Calculated properties

shorted thin-film capacitor of wurtzite-structured ZnO(0001) with N-terminated HfN(111) as top and bottom electrodes, film: 8 cation layers, single domain, electrodes: cubic (B1) HfN strained to film, interfaces: abrupt by RPBE on r²SCAN+rVV10 geometries (remark: not checked against measurements; an electrode reconstructed; sensitive to the k-mesh; carriers spilled into the film in r2SCAN+rVV10, so barriers and fields reflect a pinned band edge, not the interface) → out-of-plane electric field in the film (negative if it opposes the polarization) 4.7 MV/cm
short-circuited Au(001)/PbZr0.5Ti0.5O3(001)/Au(001) capacitor with a tetragonal P4mm film, 16 cation planes thick, ending in (Zr,Ti)O2 below and PbO above, ordered alloy, fcc Au strained to fit the film, abrupt single-domain model, polarized away from the top interface by TASK on r²SCAN+rVV10 geometries (remark: not checked against measurements; sensitive to the k-mesh) → out-of-plane electric field in the film (negative if it opposes the polarization) -6.0 MV/cm
ferroelectric o-phase (Pca21) Hf0.5Zr0.5O2 (001) layer between two grounded Ti-terminated TiN (111) contacts, 8 cation planes thick, ordered alloy, rock-salt TiN strained to fit the film, abrupt single-domain model, polarization counted from cubic fluorite, with Y in place of all the outermost cations and 1/2 O removed for each outermost cation at its top interface, polarized toward the top interface by TASK on r²SCAN+rVV10 geometries (remark: not checked against measurements) → out-of-plane electric field in the film (negative if it opposes the polarization) -2.7 MV/cm
ferroelectric o-phase (Pca21) Hf0.5Zr0.5O2 (001) layer between two grounded O-terminated RuO2 (100) contacts, 8 cation planes thick, ordered alloy, rutile RuO2 strained to fit the film, abrupt single-domain model, polarization counted from cubic fluorite, with 1 O removed for each outermost cation at its top interface, polarized away from the top interface by TASK on r²SCAN+rVV10 geometries (remark: not checked against measurements; an electrode reconstructed; sensitive to spin) → out-of-plane electric field in the film (negative if it opposes the polarization) -2.1 MV/cm